With DFT-PBE, we obtain for a (11-20) slab of ZrSiC2 in P63mc, No. 186 (5.0 Å thick) a work function of 3.52 eV.